DFT results

Compound & Space group & Case & Theory & Result \\
\hline
IrAuF6 & R-3 & - & GGA-PBEsol & C44 1.43 GPa; polycrystalline Poisson's ratio ν (Hill average) 0.440 \\
L12 LaPd3 & Pm-3m & - & r²SCAN & C44 50.61 GPa; polycrystalline Poisson's ratio ν (Hill average) 0.326; longitudinal acoustic velocity (polycrystalline average) 4.220 km/s; aggregate shear-wave velocity VS 2.146 km/s; Debye temperature ΘD from the average sound velocity 270.3 K \\
In6AlSb7 & R3 & - & vdW-DF3-opt1 & C44 17.64 GPa; polycrystalline Poisson's ratio ν (Hill average) 0.300; hardness (Vickers, empirical estimate) 3.013 GPa; longitudinal acoustic velocity (polycrystalline average) 3.573 km/s; aggregate shear-wave velocity VS 1.911 km/s; Debye temperature ΘD from the average sound velocity 196.1 K \\
Na4WO5 & I4 & - & SevenNet-l3i5 (machine-learned potential) & C44 33.34 GPa; polycrystalline Poisson's ratio ν (Hill average) 0.262; longitudinal acoustic velocity (polycrystalline average) 4.047 km/s; aggregate shear-wave velocity VS 2.297 km/s; Debye temperature ΘD from the average sound velocity 320.3 K \\
Ir3Ge & Pm-3m & at the lattice parameters of Ni3Ge & HSE & C44 447.6 GPa; polycrystalline Poisson's ratio ν (Hill average) 0.364; longitudinal acoustic velocity (polycrystalline average) 7.291 km/s; aggregate shear-wave velocity VS 3.372 km/s; Debye temperature ΘD from the average sound velocity 508.6 K \\
Cd3Zn5S6Te2 & P3m1 & - & Stillinger-Weber (force field) & C44 30.07 GPa; polycrystalline Poisson's ratio ν (Hill average) 0.310; longitudinal acoustic velocity (polycrystalline average) 5.309 km/s; aggregate shear-wave velocity VS 2.787 km/s; Debye temperature ΘD from the average sound velocity 322.6 K \\
Pt8Cu & I4/mmm & - & GFN1-xTB (tight binding) & C44 12.64 GPa; polycrystalline Poisson's ratio ν (Hill average) 0.458; longitudinal acoustic velocity (polycrystalline average) 3.321 km/s; aggregate shear-wave velocity VS 0.924 km/s; Debye temperature ΘD from the average sound velocity 122.4 K \\
Rb3Na3Cd6AsP5 & P31m & - & PET-OMat-S (machine-learned potential) & C44 13.14 GPa; polycrystalline Poisson's ratio ν (Hill average) 0.232; longitudinal acoustic velocity (polycrystalline average) 3.639 km/s; aggregate shear-wave velocity VS 2.150 km/s; Debye temperature ΘD from the average sound velocity 234.9 K \\
Pb2TiSiO6 & P4/mmm & - & MACE-MPA-0 (machine-learned potential) & C44 114.9 GPa; polycrystalline Poisson's ratio ν (Hill average) 0.275; longitudinal acoustic velocity (polycrystalline average) 6.054 km/s; aggregate shear-wave velocity VS 3.375 km/s; Debye temperature ΘD from the average sound velocity 493.2 K \\
LiS & P6_3/mmc & - & MACE-MPA-0 (machine-learned potential) & C44 11.40 GPa; polycrystalline Poisson's ratio ν (Hill average) 0.286; longitudinal acoustic velocity (polycrystalline average) 5.335 km/s; aggregate shear-wave velocity VS 2.923 km/s; Debye temperature ΘD from the average sound velocity 381.6 K \\
BaIrPtS6 & P312 & - & MACE-MPA-0 (machine-learned potential) & C44 5.87 GPa; polycrystalline Poisson's ratio ν (Hill average) 0.439; longitudinal acoustic velocity (polycrystalline average) 3.231 km/s; aggregate shear-wave velocity VS 1.070 km/s; Debye temperature ΘD from the average sound velocity 122.7 K \\
CaCuCl6 & R-3 & - & SevenNet-0 (machine-learned potential) & C44 12.92 GPa; polycrystalline Poisson's ratio ν (Hill average) 0.355; longitudinal acoustic velocity (polycrystalline average) 3.255 km/s; aggregate shear-wave velocity VS 1.543 km/s; Debye temperature ΘD from the average sound velocity 177.3 K \\
BaAgCuPb2 & P4/nmm & - & PET-MAD-S 1.6 (machine-learned potential) & C44 23.58 GPa; polycrystalline Poisson's ratio ν (Hill average) 0.322; longitudinal acoustic velocity (polycrystalline average) 2.905 km/s; aggregate shear-wave velocity VS 1.488 km/s; Debye temperature ΘD from the average sound velocity 166.0 K \\
Zr6GaP2 & P-62m & - & SevenNet-0 (machine-learned potential) & C44 46.53 GPa; polycrystalline Poisson's ratio ν (Hill average) 0.368; longitudinal acoustic velocity (polycrystalline average) 5.347 km/s; aggregate shear-wave velocity VS 2.443 km/s; Debye temperature ΘD from the average sound velocity 304.6 K \\
MnCo7 & P-6m2 & - & MEAM (force field) & C44 67.27 GPa; polycrystalline Poisson's ratio ν (Hill average) 0.322; longitudinal acoustic velocity (polycrystalline average) 5.824 km/s; aggregate shear-wave velocity VS 2.984 km/s; Debye temperature ΘD from the average sound velocity 446.1 K \\
K2TeO2F4 & I4/m & - & SevenNet-l3i5 (machine-learned potential) & C44 8.01 GPa; polycrystalline Poisson's ratio ν (Hill average) 0.262; longitudinal acoustic velocity (polycrystalline average) 2.655 km/s; aggregate shear-wave velocity VS 1.509 km/s; Debye temperature ΘD from the average sound velocity 188.7 K \\